Within LAK on r2SCAN geometries, an O atom (bonded to 3 Ga; 3.68 Å from the defect) at an O vacancy (charge +2; the missing O was bonded to 3 Ga; nearest metals Ga at 1.6 Å, Ga at 2.1 Å, Ga at 2.2 Å, Ga at 3.1 Å and Ga at 3.3 Å) in amorphous-phase Ga₂O₃ (remark: such values missed their lab check; a learned potential made the glass; includes a lasting rearrangement of the glass) is found to have a ¹⁷O NMR quadrupolar coupling parameter C_Q of 5.91 MHz.